Computed values

| Crystal | Space group | Case | Theory | Remark | Result | measured |
|---|---|---|---|---|---|---|
| W(110)/m-HfO$_2$(010)/W(110) MIM structure with 5.6 added oxygen atoms per nm² | - | Hf atom (bonded to 5 O at 2.02 to 2.13 Å and 1 N at 2.13 Å; bonded to the added N; 2.9 Å into the monoclinic HfO2(010) from the electrode's outer plane) at N on O's site (1.7 Å into the monoclinic HfO2(010) from the electrode's outer plane) in a stack | r2SCAN ΔSCF | atoms' shifts narrowly missed their lab check; one small model of the interface; without the defect, a final state screened by an electron from the metal, up to 1 eV under the poorly screened one; the frozen core made Hf's shifts 21% too large in test molecules | core-level Hf 4f binding-energy shift (relative to the same atom without the defect) -0.37 eV | - |
| melt-quenched amorphous InGaZnO$_4$ (quench rate 270 K/ps) | - | O atom (bonded to 1 Ga and 2 Zn; to 1 Ga and 3 Zn without the defect; 2.23 Å from the defect) at interstitial H (charge +1; as a hydroxyl; nearest metals Ga at 2.4 Å, Zn at 2.5 Å, Zn at 2.6 Å, In at 2.9 Å and Zn at 2.9 Å) | DFT-r2SCAN | not checked against measurements; a learned potential made the glass; includes a lasting rearrangement of the glass; without the cell's charged background, about 0.2 eV higher per unit of positive charge; with the core hole its sign may differ | initial-state O 1s binding-energy shift (relative to its element's mean in the defect-free film) -0.02 eV; initial-state O 1s binding-energy shift (relative to the same atom without the defect) -0.49 eV | - |
| gas-phase reaction Al(N(CH3)2)2(hfac) → Al(N(CH3)2)(hfac) + N(CH3)2 | - | hfac: hexafluoroacetylacetonate | a collision-limit estimate on ωB97M-V//PBE0-D3(BJ) with Lindemann falloff | not checked against measurements | log10 of an upper bound on the rate constant in s⁻¹ (300 °C, in 100 Pa of N2) -6.8 | - |
| CH$_3$ adsorbed on C49 TiSi$_2$(021) with Si termination (a < c < b setting) | - | - | rev-vdW-DF2 | this method missed its lab check on binding energies | harmonic free energy of adsorption at 10 Pa (200 °C) -1.44 eV; harmonic free energy of adsorption at 10 Pa (300 °C) -1.19 eV; harmonic free energy of adsorption at 10 Pa (400 °C) -0.95 eV | - |
| β-phase Si$_3$N$_4$ (0001) surface functionalized with NH$_2$ at 6.0 groups/nm² and NH at 6.0 groups/nm² | - | etch step (*N)2(*NH)SiH + HCl(g) → (*N)2(*NH)SiCl + H2(g) (HCl replacing H), simulation box with 1.50 nm² in-plane area | HSE06-D3(BJ)//r2SCAN+rVV10 | - | lowest unoccupied level of the slab (after the step, with any gaseous product gone, relative to vacuum) -0.77 eV | - |
| diamond-cubic germanium | Fd$\bar{3}$m | substitutional gallium | r2SCAN with HSE06 band edges + a hydrogenic model with r2SCAN's band mass | an unsure finite-size correction; spin-orbit coupling matters here, and is left out; this method missed its lab check | transition level above valence band (0/-1) 0.01 eV; transition level below conduction band (0/-1) 0.75 eV | Ge (Fd-3m): defect level above the valence band 10.8 meV (for Ga, acceptor, ground state), defect level above the valence band 0.011 eV (for Ga, shallow acceptor) |
| AlH(CH$_2$CHCH$_2$) adsorbate on the Al/Rh-terminated RhAl(110) facet | - | - | rev-vdW-DF2 | this method missed its lab check | formation energy (against Al(s), CH4(g) and H2(g)) 1.22 eV | - |
| α-quartz SiO2 | P3221 | S on O's site next to interstitial O, charge +1, C1 symmetry | DFT-r2SCAN | - | bond length O-S (at the defect) 1.583 Å; net spin moment 1 μB | - |
| cyclic C(C(C)(CH$_3$))CCC(CH)CHCH adsorbed on Ru(0001) | - | - | RPBE//rev-vdW-DF2 | the same calculation in rev-vdW-DF2 missed its lab check | formation energy (against CH4(g) and H2(g)) 13.22 eV | - |
| gas-phase ligand exchange Ni(CH2CHCH2)Cp + AlCl3 → NiCpCl + Al(CH2CHCH2)Cl2 | - | - | collision-limit rate theory on r2SCAN-D4//ωB97X-D3(BJ) | not checked against measurements; no saddle was found, and the real rate may be far lower; needs a change of spin, so may be far slower | log10 of an upper bound on the rate constant in cm³ molecule⁻¹ s⁻¹ (100 °C, triplet path, high-pressure limit) -21.6; log10 of an upper bound on the rate constant in cm³ molecule⁻¹ s⁻¹ (200 °C, triplet path, high-pressure limit) -18.7; log10 of an upper bound on the rate constant in cm³ molecule⁻¹ s⁻¹ (300 °C, triplet path, high-pressure limit) -16.8; log10 of an upper bound on the rate constant in cm³ molecule⁻¹ s⁻¹ (400 °C, triplet path, high-pressure limit) -15.4 | - |
| interstitial H near the interface of SiO2 on Si(001) under 1.5% biaxial tension | - | 8.2 Å into the Si from interface 1, bonded to 2 Si at charge +1, bonded to 1 Si at charge -1, Fermi level at the VBM of Si, against H2 molecules | DFT-r2SCAN | one site in one model; not checked against measurements | formation energy (charge +1) 1.08 eV; formation energy (charge 0) 1.49 eV; formation energy (charge -1) 2.01 eV | - |
| CaPt$_5$ | P6/mmm | - | DFT-r2SCAN | not checked against measurements | share of the projected density of states at the Fermi level (Ca s orbitals) 2 %; share of the projected density of states at the Fermi level (Ca d orbitals) 1 %; share of the projected density of states at the Fermi level (Pt s orbitals) 9 %; share of the projected density of states at the Fermi level (Pt p orbitals) 4 %; share of the projected density of states at the Fermi level (Pt d orbitals) 84 % | - |
| Dy$_2$O$_3$ (dysprosia) | Ia$\bar{3}$ | silicon incorporated on the oxygen sublattice | r2SCAN with HSE06 band edges | the host's gap may be too narrow; 4f levels left out | transition level above valence band (0/-2) 4.80 eV; transition level below conduction band (0/-2) 0.65 eV | - |
| bare Cu(111) | - | reaction [C4H9S]* + SiH2I2 → I* + [C4H9S]SiH2I* at a full inhibitor layer of butanethiol (bound by BuSH → C4H9S* + ½ H2; 6.1 per nm²), 1.48 nm² cell | r2SCAN+rVV10 | not checked against measurements; a product has no bond to the surface, and might desorb | reaction energy (from the separated reactants to the adsorbed products) 0.42 eV | - |
| Zr$_3$Cu$_4$Si$_2$ | P$\bar{6}$2m | r2SCAN lattice parameters and atomic positions | LAK | - | ballistic conductance per area (across the (0001) plane) 0.246 ×10¹⁵ S/m²; ballistic conductance per area (across the (10-10) plane) 0.235 ×10¹⁵ S/m²; ballistic conductance per area (across the (11-20) plane) 0.230 ×10¹⁵ S/m²; ballistic conductance per area (across the (10-11) plane) 0.256 ×10¹⁵ S/m² | - |
| wurtzite Al0.67Sc0.33N with P on 4.17% of the anion sites | - | stress-free, one quasi-random Al32Sc16P2N46 cell | DFT-HSE06 | this method missed its lab check | calculated band gap (counting any defect levels) 3.4 eV | - |
| bare Si(100), with buckled dimers (p(2×2)) versus amorphous Si2N2O with 1.7 NH2, 3.4 OH and 3.4 NH per nm² | - | initial uptake of Ge2H6 with no inhibitor, at 10 Pa precursor | transition-state theory on rev-vdW-DF2//r2SCAN+rVV10 (no better than guessing on published processes) | this method missed its lab check on sticking probabilities; first steps on ideal surfaces, not a film's selectivity; one patch of a glass that a learned potential made; the limits are for a further step that takes 1 s or no time; the slab has a lower form; this approach missed its lab check on selectivity; uptake on Si2N2O is rough | lower limit of log10 of the uptake rate on bare Si over that on Si2N2O (600 °C) 8.9; upper limit of log10 of the uptake rate on bare Si over that on Si2N2O (600 °C) 11.2 | - |
| hafnium-doped P6₃mc ZnO with 2.08% substitution on the zinc sublattice (8.8×10²⁰ dopant atoms/cm³) | - | periodic neutral impurities, r2SCAN lattice of the undoped host, spin-orbit coupling neglected | HSE06 on r2SCAN geometries | this method missed its lab check | calculated change in the band gap (undoped host with as many electrons in jellium) -0.192 eV; rise of the absorption edge (undoped host with as many electrons in jellium) 1.503 eV; optical effective mass (undoped host with as many electrons in jellium) 0.479 m_e; unscreened plasma energy (undoped host with as many electrons in jellium) 2.25 eV | - |
| NbSi$_2$ (niobium disilicide) | P6$_2$22 | cobalt incorporated on the silicon sublattice | RPBE | not checked against measurements | formation energy relative to that of Co's most stable site (extreme Nb-rich limit, where a native defect costs no energy) 0.00 eV; formation energy relative to that of Co's most stable site (extreme Si-rich limit, where a native defect costs no energy) 3.66 eV; formation energy relative to that of Co's most stable site (chemical potentials midway between their two extremes) 0.51 eV | - |
| La/Al co-substituted Sr$_3$Ti$_2$O$_7$ (Ruddlesden-Popper phase, 1 La replacing Sr and 1 Al replacing Ti in 2 f.u.) | - | lowest arrangement found, stress-free, space group Pm, the ideal Ruddlesden-Popper cell's axes a ≤ b | DFT-PBEsol | the same calculation in PBEsol on the r2SCAN+rVV10 structure missed its lab check | optical permittivity along a 5.18; optical permittivity along b 5.18; optical permittivity along c 5.08 | - |
| Pca2_1 ZrO$_2$ (001) slab in vacuum (3 cation layers) | - | polar axis [001], no adsorbates, faces labeled by the initial (as-cut) polarization direction | HSE06 on r2SCAN+rVV10 geometries | not checked against measurements; the film left that phase as it relaxed, and what it became depends on the search | excess energy per surface area (mean of both faces, relative to the crystal) 1.260 J/m²; energy relative to the bulk monoclinic (P21/c) phase 762.5 meV per cation; vacuum level at the polarization's positive face minus that at its negative face -0.01 eV | - |
| hydroxylated α-Al2O3(0001), with 15.3 bridging OH per nm² | - | band of the O-H stretch of hydrogen-bonded OH bonded to two Al and Mo (the higher in wavenumber of 2 such; one mode per cell) at the reacting site after the step O-H* + MoOCl4 → O-MoOCl3* + HCl, 1.4 nm² cell | rev-vdW-DF2 | the product may have lower forms | mean length of the stretching bonds 0.986 Å | - |
| Pca2_1 Hf$_{0.5}$Zr$_{0.5}$O$_2$ (101) slab in vacuum (8 cation layers) | - | c-axis polarization, Hf and Zr occupying alternate planes, 1×2 lateral cell, adsorbed OH⁻ on the positive face and H⁺ on the negative face, each at a coverage of 3 per 74 Å² | r2SCAN+rVV10 | not checked against measurements | mean bond length of O bound to 2 cations (at the polarization's positive face) 2.02 Å; mean Bader charge of O bound to 2 cations (at the polarization's positive face) -1.28 e; mean bond length of O bound to 3 cations (at the polarization's positive face) 2.18 Å; mean Bader charge of O bound to 3 cations (at the polarization's positive face) -1.32 e; mean bond length of OH bound to 2 cations (at the polarization's positive face) 2.22 Å; mean Bader charge of OH bound to 2 cations (at the polarization's positive face) -0.70 e | - |
| gas-phase ion-pair formation e⁻ + MeOH → CH2OH⁺ + H⁻ + e⁻ | - | parent molecule: methanol | CCSD(T)//ωB97X-D3(BJ) | not checked against measurements | thermochemical threshold energy at 0 K 10.86 eV | - |
| zinc-blende indium(III) phosphide | F$\bar{4}$3m | sodium incorporated on the indium sublattice, charge state -2, free-carrier scattering neglected | PBEsol (partly with r2SCAN force constants) + T-matrix and Boltzmann transport | the same calculation in r2SCAN missed its lab check on dopants that give free carriers; the defect's scattering is probably a little low | lattice thermal conductivity at 300 K (1e17 defects/cm³) 50.4 W/(m K); lattice thermal conductivity at 300 K (1e18 defects/cm³) 45.7 W/(m K); lattice thermal conductivity at 300 K (1e19 defects/cm³) 30.7 W/(m K); lattice thermal conductivity at 300 K (1e20 defects/cm³) 15.3 W/(m K); lattice thermal conductivity at 300 K (1e21 defects/cm³) 5.88 W/(m K) | - |
| the gas-phase dissociation GeH3(SiMe3)⁺ → GeH3 + SiMe3⁺ | - | - | ωB97M-V//ωB97X-D3(BJ) | not checked against measurements | dissociation energy at 0 K 0.86 eV | - |
| hexagonal La2O3 | P-3m1 | Rh on La's site | DFT-r2SCAN | - | distance from the Rh atom to its nearest neighbour, O (charge +1) 1.88 Å; displacement of the Rh atom from the lattice site (charge +1) 0.97 Å; distance from the Rh atom to its nearest neighbour, O (charge 0) 1.88 Å; displacement of the Rh atom from the lattice site (charge 0) 1.03 Å; distance from the Rh atom to its nearest neighbour, O (charge -1) 1.97 Å; displacement of the Rh atom from the lattice site (charge -1) 1.09 Å | - |
| Pca2_1 Hf$_{0.5}$Zr$_{0.5}$O$_2$(001) ferroelectric capacitor with TaN(110) top and bottom electrodes in short circuit | - | d = 8 cation planes, ordered cation sublattice, B1-phase TaN strained to be commensurate with the film, one domain, abrupt junctions, P referred to the cubic fluorite parent phase | RPBE on r2SCAN+rVV10 geometries | not checked against measurements | out-of-plane electric field in the film (negative if it opposes the polarization) -3.4 MV/cm | - |
| Hf(OiPr)4 adsorbed on Si(100)-(2×1), with one OH and one H on each dimer, and every OH on the same side of the row | - | coverage 0.42 per nm², intact | rev-vdW-DF2//r2SCAN+rVV10 | not checked against measurements; counts from the monomer, though the vapour can be largely dimers | adsorption energy (negative if bound) -1.29 eV | - |
| wurtzite CoO(0001) with 5.7 bridging OH per nm² (a model of native cobalt oxide) | - | reaction C5H7O2* + H* → Hacac at a full inhibitor layer of acetylacetone (enol) (bound by Hacac + OH* → C5H7O2* + H2O; 2.8 per nm²), 1.40 nm² of surface per supercell | transition-state theory on HSE06-D3(BJ)//r2SCAN+rVV10 | r2SCAN+rVV10 missed its lab check on layers' densities and losses | Arrhenius activation energy of the forward reaction (250 °C) 2.15 eV; log10 of the rate constant of the forward reaction in s⁻¹ (250 °C) -7.8; log10 of the reverse rate constant in s⁻¹ (250 °C) 10.7; Arrhenius activation energy of desorption of the gaseous product (250 °C) 1.18 eV; log10 of the rate constant of desorption of the gaseous product in s⁻¹ (250 °C) 6.9 | - |
| second transition state in the aqueous oxidation of the Ge-Si bond of GeH(OH)2-SiH3 (a cluster model of SiGe) by H2O2 | - | 3 further explicit waters, etchant at 1 mol/L, multistep oxidation; at this point: Ge-Si breaks and H transfer | ωB97M-V/SMD//B3LYP-D4 | - | Ge-Si Wiberg bond order (bond to the leaving group) 0.67; intrinsic atomic orbital charge on the central Ge 0.82 e; intrinsic atomic orbital charge on the leaving Si 0.71 e | - |
| near-interfacial V_O in an amorphous Al$_2$O$_3$/In$_3$GaZn$_2$O$_8$ bilayer, both layers amorphous | - | 0.1 Å from interface 1 in a-In$_3$GaZn$_2$O$_8$, coordinated by 1 Al, 1 Ga and 1 In | TASK | one site in one model; one charge is only metastable; a lower structure may be missing; the same calculation in HSE06 missed its lab check | transition level above valence band of amorphous In3GaZn2O8 (+2/+1) 3.08 eV | - |